Simulation summary

Calculations on Na6AsPS8 (space group Pm) with N12 yield a theoretical band gap Eg of 2.33 eV.
Calculations on Mn substituting for Pt in TaPtCuZn (space group F-43m) (1 in 8) with r²SCAN yield a cell parameter a of 6.146 Å, an avg. dopant–NN distance (8 neighbors) of 2.585 Å and a volume change per atom of -0.961 %.
With PET-MAD-S 1.6 (machine-learned potential), we obtain for a neutral S-on-Sn antisite in a sheet of ZrSnS4 (36-atom cell, from the pure elements) a formation energy E_f of 3.23 eV.
In the lab, SnO (P4/nmm) shows an electron affinity of 3.8 eV (printed film about 4 nm thick, UPS). With r²SCAN+D3(BJ), we obtain for a 2D form of tetragonal SnO (3-layer-thick film) a conduction band minimum below the vacuum level of 3.75 eV.
Calculations on a 2D form of Pt3TeS4Se with HSE (remark: doubtful) yield a conduction band minimum below the vacuum level of 3.73 eV.
With SOGGA, we obtain for sulfur-site arsenic in SnPb4SSe4 (space group R3m) (substitution level 1/4) (remark: doubtful: it includes the strain energy of another functional's geometry) a substitution energy of 1.17 eV.
Calculations on Sc substituting for Nb in Ba3SrNb2O9 (space group P-3m1) (1 in 4) with GGA-PBEsol yield a substitution energy of 3.67 eV.
Calculations on the (11-20) surface of CdHg3Te4 (space group R3m) (9.2 Å film) with r²SCAN+D3(BJ)-ATM (remark: doubtful: the cells may differ in a second way, such as a distortion that only some of them made, so their differences needn't come from the stated change) yield a theoretical minimum vertical band gap of 1.126 eV.
Calculations on LiSbF6 (space group R-3) with PET-MAD-S 1.6+D3(BJ) (machine-learned potential) yield a cell volume per atom of 12.2 Å^3/atom.
Calculations on neutral zinc on the mercury site (site 2 of 3) in CdHg3Zn3Te7 (cadmium mercury zinc telluride) (space group R3m) (pure-element reservoirs, 42-atom supercell) with GGA-PBEsol yield a formation energy E_f of -0.54 eV.
With HISS, we obtain for the (11-20) surface of SnTi4N2O (space group P-6m2) (7.6-Å-thick slab) a theoretical band gap Eg of 0.00 eV.
Calculations on the (101) surface of HfTaAg (space group P4/nmm) (12.8 Å film) with r²SCAN+D3(BJ) yield a vacuum work function of 4.00 eV.
Calculations on a slab model of the (101) surface of Ag2Cu3 intermetallic (approximately 8 Å thick, with Ir on the outermost Ag sites) with vdW-DF-cx yield a vacuum work function of 4.81 eV.
Calculations on a 2D form of MoSTe (space group Pmmn) (1L) with rev-vdW-DF2 yield a conduction band minimum below the vacuum level of 4.11 eV.
With optB88-vdW, we obtain for Ni2Hf4AsP (space group P-1) (remark: doubtful: it includes the strain energy of another functional's geometry) an energy relative to the composition-weighted average of Hf2NiP and Hf2NiAs in their P21/m forms of 3.156 meV atom⁻¹.
With PET-OMat-S (machine-learned potential), we obtain for Hg2Ag4SiGeS2Te6 (space group Cm) an enthalpy of formation of -0.15 eV atom⁻¹.
Calculations on a neutral Cu vacancy (3-fold site) in YScCu (space group P31m) (27-atom cell, from the pure elements) with BEEF-vdW (remark: doubtful: it includes the strain energy of another functional's geometry) yield a formation energy E_f of 1.01 eV.
Calculations on MnCo4Ga3 intermetallic (space group R-3m) with r²SCAN (remark: doubtful: the average over energy may be far from the value at the Fermi level itself, and can even change the other way) yield a density of states N(E) averaged over approximately EF ± 0.4 eV of 0.630 states/eV per atom and a spin polarisation near the Fermi level of 2.16 %.
With HSE06+D3, we obtain for a 2D form of Sb6STe8 (space group Cm) (1L) a theoretical minimum vertical band gap of 1.187 eV.
In experiments on Rh (phase not stated), the band gap is 0 eV (a metal, no gap). With PBEsol+DMFT, we obtain for Rh (space group R-3m) a theoretical band gap Eg of 0.00 eV.
With PET-MAD-S 1.6+D3(BJ) (machine-learned potential), we obtain for Ca5SrSeTe5 (space group Cm) a VRH shear modulus G of 26.39 GPa, a Young's modulus (Voigt–Reuss–Hill average) of 65.36 GPa, a highest phonon frequency at q = 0 for the cell used in the calculation of 224.8 cm-1, an energy relative to the composition-weighted average of Sr6SeTe5 and Ca6SeTe5 in their C2/m forms of 4.816 meV atom⁻¹, a Poisson's ratio from the Hill-averaged bulk and shear moduli of 0.238 and a polycrystalline longitudinal elastic wave velocity vl of 4.174 km s⁻¹.
With r²SCAN+D4, we obtain for a neutral I vacancy (site 2 of 2) in RbK2LaI6 (space group R3) (30-atom cell, from the pure elements) (remark: doubtful: it includes the strain energy of another functional's geometry) a formation energy E_f of 3.85 eV.
Calculations on MgHg2Zn2Se5 (space group I-4m2) with MACE-MPA-0 (machine-learned potential) yield a minimum optical phonon frequency ω_min at the Γ point (imaginary modes negative) of 21.99 cm-1.
Calculations on Ti5PtZn2 intermetallic (space group I4/mmm) with GGA-PBEsol yield a minimum optical phonon frequency ω_min at the Γ point (imaginary modes negative) of 63.05 cm-1.